Simulation summary

1. amorphous InGaZnO4, Zn atom (bonded to 4 O at 1.90 to 2.25 Å), defect-free, quenched sample 4: r2SCAN (remark: such values missed their lab check; a learned potential made the glass; the sign means little, as η is near 1) ⁶⁷Zn NQCC (C_Q) 27.0 MHz, quadrupole asymmetry parameter η 1